Calculated properties

At the PET-OMat-S (machine-learned potential) level, HgCd4Te5 (No. 82) shows a Hill shear modulus of 12.71 GPa, a VRH Young's modulus of 33.89 GPa, a C11 of 47.72 GPa, a C12 of 24.94 GPa, a C13 of 28.92 GPa and a C33 of 43.54 GPa.